the reaction CH3OH* → CH2OH* + H* on Rh(111) precovered with 7.0 Cl per nm² (1.01 nm² cell) was studied in optB88-vdW//rev-vdW-DF2 (remark: the same calculation in rev-vdW-DF2 missed its lab check on clean surfaces' barriers), where its Ea from the adsorbed reactant equals 1.06 eV, its reverse activation barrier from the separately adsorbed products equals 0.50 eV, its saddle-point energy with respect to the gaseous reactant equals 0.50 eV and its transition-state destabilisation relative to the clean surface, both energies referenced to the gas (positive = less stable) equals 0.41 eV.
The reaction HfH4* → Hf vacancy + HfH4(g) at a top Hf atom (originally bonded to 4 O and 3 Cl) on chlorinated monoclinic HfO2(-111), with 9.2 Cl per nm² (1.31 nm² cell) was studied in r²SCAN+rVV10 (remark: not checked against measurements; includes the strain of a crowded layer; may include a rearrangement of the surface), where its energy to desorb the etch product equals 6.12 eV.
Within rev-vdW-DF2, the reaction MoO2(C2H4)Cl* → MoO2Cl* + C2H4* on Mo(110) (remark: this method puts whole depositions too far uphill) is found to have a ΔE of reaction with adsorbates at infinite separation of -0.19 eV.
Si-O acid hydrolysis of Si(NH2)2(OH)-OSiH3 (SiON cluster model) by H3O⁺(aq) (associative pathway, 3 additional explicit waters, etchant concentration 1 mol/L) was studied in PBE0-D3(BJ)/SMD//B3LYP-D4 (remark: this method missed its lab check; probably overstates the barrier, as another protonated group would leave first), where its ΔG‡ at 25 °C (maximum rise in G from the reactants or any prior minimum) equals 61.9 kJ/mol and its log10(k_Eyring/s⁻¹) per bond at 25 °C with 1 mol/L etchant equals 1.9.
Cr_Al in Al-Sc compound Al3Sc (Pm-3m, No. 221) was studied in RPBE (remark: not checked against measurements), where its E_f − E_f,min for Cr sites, Al-rich limit bounded by zero native defect formation energy equals 1.19 eV, its E_f − E_f,min for Cr sites, Sc-rich limit bounded by zero native defect formation energy equals 0.00 eV and its defect formation energy relative to the lowest-energy Cr site, with chemical potentials halfway between their extremes equals 0.00 eV.
Within r²SCAN+rVV10, MoCl5 adsorbed on a full inhibitor layer of butylphosphonic acid (bound by BuPO3H2 + OH* → PC4H10O3* + H2O; 5.6 per nm²), less one molecule per cell, on Cu native-oxide surrogate, Cu2O(100) with 5.6 bridging OH per square nanometer (in-plane cell area 1.43 nm²) (remark: its electronic state is in doubt; the adsorbed precursor is ionized, so this holds only at about one per cell; the reference layer relaxed to a lower form) is found to have a smallest separation between an Cl atom of the molecule and an H atom of an inhibitor of 2.66 Å, a height of the precursor Mo atom above the topmost heavy atom of the undisturbed layer of 0.4 Å and a net charge of the adsorbed molecule by Bader charge analysis of -0.59 e.
gaseous Ru(acac)2(CO) (name: bis(acetylacetonato)(carbonyl)ruthenium) was studied in r²SCAN-D4//ωB97X-D3(BJ) (remark: not checked against measurements), where its vertical ionisation energy (VIE) equals 6.85 eV, its ionization energy (adiabatic) equals 6.61 eV, its AEA equals 1.15 eV and its first VDE of the corresponding monoanion equals 1.96 eV.
EtNH2 adsorbed on α-cristobalite SiO2(101) with 2.4 OSiMe3 and 2.4 OH per nm² (coverage 0.61 per nm², intact) was studied in HSE06-D3//r²SCAN+rVV10 (remark: not checked against measurements; distant slab atoms move, so it may depend on the cell's size; one of several forms of this termination), where its binding energy to the surface (negative if bound) equals -0.84 eV.
the gas-phase dissociative electron attachment e⁻ + ReOCl2 → ReCl2⁻ + O was studied in CCSD(T)//ωB97X-D3(BJ) (remark: not checked against measurements; some of this molecule's thresholds have a large triples correction), where its minimum energy thermochemically required for the reaction at 0 K equals 4.21 eV.
Within PBEsol, the band of the scissor of NH2 bonded to Si (one mode per cell) at the reacting site before the step N-HfCl3* + NH3 → N-HfCl2(NH2)* + HCl (earlier: HfCl4 binds at N-H and loses Cl as HCl) on β-Si3N4(0001) with 6.0 NH2/nm² and 6.0 NH/nm² (1.5 nm² per periodic cell) (remark: such values missed their lab check in r2SCAN+rVV10) is found to have a harm. freq. of 1475 cm^-1.
Within dielectric-dependent range-separated hybrid r²SCAN, O-for-S substitution in suspended single-layer SnS with puckered (phosphorene-like) structure (remark: the defect holds the carrier little better than the perfect sheet does; an unsure charge correction; such values missed their lab check) is found to have a transition level (0/+2) above Ev of 0.27 eV, a transition level (0/+2) below Ec of 2.81 eV and an absolute (+2/0) transition level (vacuum level = 0) of -5.40 eV.
Within PW6B95-D3(BJ)//ωB97X-D3(BJ), the gas-phase oxidative addition Ir(C2H4)Cp + HCl → IrH(C2H4)CpCl (remark: the same calculation in ωB97M-V missed its lab check on transition metals' reaction enthalpies) is found to have a 298 K reaction enthalpy of -179.8 kJ/mol.
GaN in the NaCl (B1) structure containing 16.7% calcium and 16.7% hafnium on the metal sites (zero pressure, one Ga32Ca8Hf8N48 SQS) was studied in LDA (remark: the same calculation in r2SCAN+rVV10 missed its lab check), where its total energy difference with respect to the wurtzite phase equals 335.3 meV per formula unit.
YRu3B2 (P6/mmm) (r2SCAN structure) was studied in HSE06 + Boltzmann transport with a constant relaxation time (remark: the same calculation in r2SCAN missed its lab check on Hall coefficients for a constant mean free path), where its ordinary low-field Hall coefficient RH for B ∥ a at 295 K (negative for electrons) equals 1.46 ×10⁻¹⁰ m³/C, its initial slope dρ_H/dB of the ordinary Hall resistivity at 295 K for B ∥ c (negative if electron-like) equals 2.32 ×10⁻¹⁰ m³/C and its directionally averaged low-field Hall coefficient R0 at T = 295 K equals 1.75 ×10⁻¹⁰ m³/C.
Within PBEsol, the Rh/TaN/Rh trilayer of fcc Rh(111) and Ta-terminated rock-salt TaN(111), 15 atomic planes thick (bottom/middle/top, surface cell ratio 4:3:4, ε_max = 0.1%, in-plane rotation of close-packed rows between adjacent crystals 30° (lower interface), 30° (upper interface), twin-related leads) (remark: the same calculation in r2SCAN missed its lab check; an idealized interface; a lower structure may exist) is found to have a Wa of the upper Rh/TaN interface of 6.17 J/m^2.
CH2C(C)CHC on the (0001) surface of ruthenium precovered with 9.8 oxygen atoms per nm² (slab cell with a surface area of 1.02 nm²) was studied in r²SCAN+rVV10//rev-vdW-DF2 (remark: the same calculation in rev-vdW-DF2 missed its lab check on clean surfaces; the layer rearranges into a higher form than its reference, and a lower one may exist), where its energy of formation from CH4(g) and H2(g) equals 6.78 eV and its weakening of adsorption relative to the clean surface (positive if weaker) equals 1.99 eV.
Within r²SCAN, an O atom (bonded to 4 Ga; 3.06 Å from the defect) at interstitial H (charge -1; as H on metal; nearest metals Ga at 1.6 Å, Ga at 2.1 Å, Ga at 2.8 Å, Ga at 2.8 Å and Ga at 3.5 Å) in amorphous Ga2O3 (remark: not checked against measurements; a learned potential made the glass; usually not the lowest form at this charge; without the cell's charged background, about 0.2 eV higher per unit of positive charge; with the core hole its sign may differ) is found to have an initial-state ΔBE(O 1s) vs. the O mean in the defect-free film of 0.22 eV and an O 1s binding energy shift without final-state effects, relative to the same atom in the absence of the defect of -0.08 eV.
Within scalar-relativistic MP2, an isolated pair of neutral K and Cu atoms (lowest electronic state found, relative to the separate atoms) (remark: not checked against measurements) is found to have an interaction energy ΔE_int at 0.2 Å of 10322.1 eV, an interaction energy ΔE_int at 0.25 Å of 6363.6 eV, an interaction energy ΔE_int at 0.3 Å of 4087.2 eV, an interaction energy ΔE_int at 0.35 Å of 2751.8 eV, an interaction energy ΔE_int at 0.4 Å of 1940.7 eV and an interaction energy ΔE_int at 0.45 Å of 1419.9 eV.
a Si vacancy with added 3 H near the interface of HfO2/SiO2 on Si0.75Ge0.25(001) strained to Si (3.1 Å below interface 1 on the Si0.75Ge0.25 side, top SiO2/Si0.75Ge0.25(001) interface) was studied in r²SCAN (remark: one site in one model; the defect moves or rebonds away from this site; an unsure charge correction; not checked against measurements), where its binding energy (positive if bound) relative to 3 free H atoms (Fermi level at the VBM of Si0.75Ge0.25) equals 6.29 eV, its binding energy (positive if bound) relative to 3 free H atoms (Fermi level at mid-gap of Si0.75Ge0.25) equals 5.15 eV and its binding energy (positive if bound) relative to 3 free H atoms (Fermi level at the CBM of Si0.75Ge0.25) equals 4.10 eV.
gaseous FeF (name: iron monofluoride) was studied in ωB97X-D3(BJ) (remark: a ground state's spin is unsure), where its Fe Hirshfeld charge equals 0.35 e, its F Hirshfeld charge equals -0.35 e, its Hirshfeld spin population ρ_spin(Fe) equals 4.80 and its Hirshfeld spin population ρ_spin(F) equals 0.20.
Within harmonic transition-state theory on optB88-vdW//rev-vdW-DF2, SiCl* → Cl* + Si* on the Si-terminated (10-12) surface of TaSi2 (remark: the same calculation in rev-vdW-DF2 missed its lab check on barriers; DFT didn't follow the whole path) is found to have a 200 °C forward rate constant, log10(k/s⁻¹) of 4.9, a 300 °C forward rate constant, log10(k/s⁻¹) of 6.2, a 400 °C forward rate constant, log10(k/s⁻¹) of 7.1 and a 300 °C reverse rate constant per site at unit coverages, log10(k/s⁻¹) of 5.3.
Within binary-encounter-Bethe (BEB) theory on Hartree-Fock orbitals with an ωB97M-V threshold, gaseous NsBu2 (name: di-sec-butylaminyl radical) (remark: not checked against measurements) is found to have a Maxwellian electron-impact ionization rate coefficient at Te = 2 eV of 3.3e-16 m³/s, a Maxwellian electron-impact ionization rate coefficient at Te = 3 eV of 3.1e-15 m³/s, a Maxwellian electron-impact ionization rate coefficient at Te = 5 eV of 2.4e-14 m³/s and a Maxwellian electron-impact ionization rate coefficient at Te = 10 eV of 1.4e-13 m³/s.
Within optB88-vdW//rev-vdW-DF2, SiH3OH/W(110) (remark: the same calculation in rev-vdW-DF2 missed its lab check; some starts fell apart, so it may be short-lived) is found to have a ΔE_ads (negative for stable adsorption) of -2.60 eV and a formation energy taking H2O(g), SiH4(g) and H2(g) as reference states of -3.28 eV.
Within PBEsol + Boltzmann transport, CsCl-type OsAl(110) carrying a lone Cl adsorbate in every surface cell (surface area per cell: 102 Å²) (remark: the same calculation in r2SCAN missed its lab check on pure metals; the bare face reconstructs in this cell) is found to have a surface diffuseness 1 − p (0 = fully specular) of 0.680, a direction-averaged (ρ − ρ_bulk)·d per surface of a thick film of 7.38 μΩ cm nm, a thickness-normalized surface resistivity contribution, Δρ·t per surface, thick film, [001] current direction of 3.38 μΩ cm nm, a thickness-normalized surface resistivity contribution, Δρ·t per surface, thick film, [1-10] current direction of 11.41 μΩ cm nm, a diffuse electron scattering cross section per defect of 10.4 Å² and a Δ(ρt) relative to the clean surface, per defect per nm² of 1.13 μΩ cm nm.
A free-standing 0.88 nm thick (100) film of cobalt silicide (CoSi) (P2_13, No. 198) (16 layers of atoms, each face ending in cobalt and silicon, cut 0.87 Å above the Co/Si layer beneath) was studied in r²SCAN (remark: this method missed its lab check on elements' work functions; magnetic here, unlike the bulk, perhaps spuriously), where its work function Φ equals 4.62 eV.
An O atom (neighbours Zn at 1.96 Å (which has 4 O), Zn at 2.01 Å (4 O), Zn at 2.04 Å (4 O), In at 2.27 Å (5 O); 2.68 Å from the defect) at interstitial H (charge 0; as H on metal; nearest metals Zn at 1.7 Å, Zn at 2.1 Å, Zn at 2.8 Å, Zn at 3.0 Å and Zn at 3.1 Å) in a-In-Zn-O (cation ratio In:Zn = 1:3) was studied in LAK on r²SCAN geometries (remark: a learned potential made the glass; the structure isn't a minimum in HSE06; this form is never the stable one in HSE06), where its atomic s spin population ρs in the PAW sphere equals 0.004 electrons and its p-orbital spin population in the atom's PAW sphere equals 0.070 electrons.
An O atom (bonded to 1 In, 1 Ga and 2 Zn at 1.86 to 2.22 Å) in InGaZnO4 quenched into the amorphous state at 270 K ps⁻¹ (quenched, defect-free, sample ID 6) was studied in r²SCAN with semicore states (remark: such values missed their lab check; a learned potential made the glass), where its ¹⁷O quadrupolar coupling constant C_Q equals 3.94 MHz.
Within RPBE on rescaled r²SCAN geometries, cleavage on the (001) plane of hafnium silicide (HfSi2) (Cmcm, No. 63) (C49 structure, axes c < a < b, cut between atomic planes 1.82 Å apart, with Hf and Si outermost on both sides) (remark: not checked against measurements) is found to have a relaxed work of separation W_sep in the 1×1 surface cell (both surfaces combined) of 2.55 J/m^2, a sum of the unrelaxed surface energies of the two cleavage faces (γ1 + γ2) of 2.92 J/m^2 and a maximum traction under rigid separation (estimated at the r2SCAN peak-traction opening) of 27.0 GPa.
Within r²SCAN, H_P in zinc-blende GaP (defect charge +2, H relaxes away from the ideal site) (remark: rough, as an atom is too loosely held to be harmonic) is found to have an on-site spring constant k_min of hydrogen in the most compliant direction of 1.1 eV/Å², an intermediate principal value of the onsite force-constant tensor Φii of the hydrogen atom of 1.1 eV/Å² and an on-site IFC of H (stiffest axis) of 8.7 eV/Å².
a neutral Ar atom interacting with a neutral Sr atom in vacuum (lowest-lying state found, measured from the free-atom dissociation limit) was studied in scalar-relativistic CCSD(T) (remark: not checked against measurements), where its interaction energy ΔE_int at 1.6 Å equals 18.93 eV, its interaction energy ΔE_int at 1.8 Å equals 9.799 eV, its interaction energy ΔE_int at 2 Å equals 5.002 eV, its interaction energy ΔE_int at 2.2 Å equals 2.562 eV, its interaction energy ΔE_int at 2.4 Å equals 1.356 eV and its interaction energy ΔE_int at 2.6 Å equals 0.766 eV.
Within LAK on r²SCAN geometries, 4H-SiC:Ge (P63mc, [Ge] = 1.0×10²¹ cm⁻³, 2.08% of C sites) (neutral dopant in a periodic supercell, quasi-cubic site with 4 Si neighbors, undoped r2SCAN lattice parameters, 3m site symmetry, without SOC) (remark: not checked against measurements; another form is close in energy, and other methods may prefer it) is found to have an electron–dopant coupling strength (RMS matrix element × cell volume, Δk = 1.18 Å⁻¹, 0.00 eV from the CB edge) of 42 eV Å³.
the reaction NbCp(CO)4(g) + 2 SiH4(g) → NbSi2(s) + 5/2 C2H2(g) + 4 CO(g) + 4 H2(g) was studied in CCSD(T) with measured sublimation enthalpies and rev-vdW-DF2's formation energy of the solid, where its enthalpy of reaction at 298 K equals 4.73 eV.